Simulation summary

HSE06 hybrid DFT predicts that Ag on a lattice site (Ag_C) in diamond (carbon) (neutral, 3 unpaired electrons) (remark: from a small supercell, whose images affect the defect strongly) has a diagonal element of the isotropic on-site force-constant matrix of Ag of 36.9 eV/Å².